Compound & Symmetry & Functional & Result \\
\hline
RbCuMnTe2 & I-4m2 & HSE06 hybrid DFT & calculated least direct gap 2.59 eV \\
MnFeIr2 & P4/mmm & r2SCAN meta-GGA & net moment 0.0 μB per atom \\
Ti4Rh5Sn6 & R-3m & r2SCAN meta-GGA & density 8.00 g/cm³; cohesive energy 4.97 eV/atom; states at Fermi level 0.54 per eV per atom \\
Li8Sb2Te & I4/mmm, tetragonal & DFT (PBEsol) & calculated least direct gap 1.47 eV \\